{"compound": "Y₂MgNi₁₆", "space_group": "R3m", "system": "(011̄5) surface", "method": "DFT-r2SCAN", "E_surf [J/m²]": 2.1}
{"compound": "Ge₂Sb₂Te₅(0001)/SrHBr(001) heterojunction", "method": "r²SCAN+rVV10 with HSE06 band edges", "valence band offset of Ge₂Sb₂Te₅ with respect to SrHBr [eV]": 2.53, "conduction band offset of Ge₂Sb₂Te₅ with respect to SrHBr [eV]": -1.91}
{"compound": "Pmc21 ScAlN2(010) [wurtzite (10-10)] on I4/mmm Ca4P2O(001)", "method": "r²SCAN+rVV10", "W_sep [J/m²]": 1.32, "shortest distance across the interface [angstrom]": 2.46, "interface dipole potential [eV]": -0.812}
{"compound": "Rh(100)/BaMg₂As₂(0001) interface, coincidence cell 2", "method": "r²SCAN+rVV10", "remark": "this method failed a lab check: work of separation", "W_sep [J/m²]": 2.49}
{"compound": "GdGaO₃(110)/TiO₂(101) (P4₂/mnm) interface", "method": "r²SCAN+rVV10", "W_sep [J/m²]": 1.88, "shortest distance across the interface [angstrom]": 1.92, "interface dipole potential [eV]": -1.12}
{"compound": "Fm-3m LuN(100) on Fd-3m Ge(111)", "method": "r²SCAN+rVV10", "W_sep [J/m²]": 1.25, "shortest distance across the interface [angstrom]": 1.98, "interface dipole potential [eV]": -1.30}
{"compound": "Ba₂CaP₂", "space_group": "Cmcm", "method": "r²SCAN+rVV10", "heat of formation [eV per atom]": -1.3}
{"compound": "CdPo", "space_group": "F4̄3m", "method": "r²SCAN+rVV10", "shear modulus G [GPa]": 11, "modulus of elasticity [GPa]": 30}
{"compound": "cubic GeTe(100)/AgI(100) heterojunction", "method": "r²SCAN+rVV10 with HSE06 band edges", "valence band offset of GeTe with respect to AgI [eV]": 1.14, "conduction band offset of GeTe with respect to AgI [eV]": -0.853}
{"compound": "Ia-3 Sc2O3(100) on I41/a HfGeO4(001)", "method": "r²SCAN+rVV10", "W_sep [J/m²]": 1.72, "shortest distance across the interface [angstrom]": 2.01, "interface dipole potential [eV]": -0.604}
{"compound": "BaSe(100)/TlF₃(010) interface", "method": "r²SCAN+rVV10", "W_sep [J/m²]": 0.901, "shortest distance across the interface [angstrom]": 2.56, "interface dipole potential [eV]": -2.69}
{"compound": "CoGa₂Al₆", "space_group": "P6̄2m", "method": "r²SCAN+rVV10", "adhesion energy per unit area on Zn(0001) calculated with r2SCAN+rVV10 [J/m²]": 1.51, "interfacial energy γ with the zinc (0001) surface calculated using r2SCAN+rVV10 [J/m²]": 0.19, "ratio of work of adhesion to work of cohesion for the interface with Zn(0001) (DFT, r2SCAN+rVV10)": 1.269}
{"compound": "CdS/ZnSe0.375Te0.625 on InP(110)", "method": "HSE06 + SOC", "conduction band offset of ZnSe₀.₃₇₅Te₀.₆₂₅ with respect to CdS [eV]": 0.937, "valence band offset of CdS with respect to ZnSe₀.₃₇₅Te₀.₆₂₅ [eV]": -1.19, "theoretical energy gap of CdS [eV]": 2.09, "theoretical energy gap of ZnSe₀.₃₇₅Te₀.₆₂₅ [eV]": 1.84}
{"compound": "orthorhombic perovskite BaTiO₃(100)/Cu₂CdGeTe₄(001) heterojunction", "method": "r²SCAN+rVV10 with HSE06 band edges", "valence band offset of BaTiO₃ with respect to Cu₂CdGeTe₄ [eV]": -2.95, "conduction band offset of BaTiO₃ with respect to Cu₂CdGeTe₄ [eV]": 0.0439}
{"compound": "Fm-3m Ir(100) on P21/c SrNb2O6(010), fit 4", "method": "r²SCAN+rVV10 with HSE06 band edges", "remark": "this method failed a lab check: a barrier's change between two metals on one substrate", "ΦBn [eV]": 0.886, "ΦBp [eV]": 3.62}
{"compound": "Nb₂O₅(100)/Ca₃V₂O₈(100) heterojunction", "method": "r²SCAN+rVV10 with HSE06 band edges", "valence band offset of Nb₂O₅ with respect to Ca₃V₂O₈ [eV]": -0.0962, "conduction band offset of Nb₂O₅ with respect to Ca₃V₂O₈ [eV]": -0.992}
{"compound": "Pbca PdSe2(001) on P-4m2 AlInAs2(112) [zincblende (110)], fit 2", "method": "r²SCAN+rVV10 with HSE06 band edges", "valence band offset of PdSe₂ with respect to AlInAs₂ [eV]": 0.635}
{"compound": "Y₃CrC₃", "space_group": "Cmcm", "method": "DFT-r2SCAN", "W_adh with Mg(0001) (DFT, r²SCAN) [J/m²]": 1.26, "r2SCAN interface energy with Mg(0001) [J/m²]": 0.63, "wetting ratio with the magnesium (0001) surface calculated using the r²SCAN meta-GGA": 1.03}
{"compound": "ScGe(001) on top of Te(101̄0), coincidence cell 2", "method": "r²SCAN+rVV10 with HSE06 band edges", "remark": "this method failed a lab check: a barrier's change between two metals on one substrate", "ΦBn [eV]": 0.437, "ΦBp [eV]": -0.0252}
{"compound": "Ti(0001) on top of BaZrN₂(001), coincidence cell 2", "method": "r²SCAN+rVV10 with HSE06 band edges", "remark": "this method failed a lab check: a barrier's change between two metals on one substrate", "ΦBn [eV]": -0.0753, "ΦBp [eV]": 2.06}
{"compound": "RuB₂(100)/InS(010) interface, coincidence cell 2", "method": "r²SCAN+rVV10", "shortest distance across the interface [angstrom]": 1.90, "interface dipole potential [eV]": -0.428}
{"compound": "ZnCO₃(101̄4)/ThS₂(011) interface", "method": "r²SCAN+rVV10", "W_sep [J/m²]": 0.944, "shortest distance across the interface [angstrom]": 2.27, "interface dipole potential [eV]": -0.0281}
{"compound": "Ba₂HfS₄(001)/NiTiO₃(101̄1) interface", "method": "r²SCAN+rVV10", "W_sep [J/m²]": 1.01, "shortest distance across the interface [angstrom]": 2.34, "interface dipole potential [eV]": -1.68}
{"compound": "CaBe₂As₂", "space_group": "P3̄m1", "method": "HSE06 with spin-orbit coupling where it matters, averaged at 300 K, over all directions", "average hole effective mass (HSE06) [m₀]": 0.28}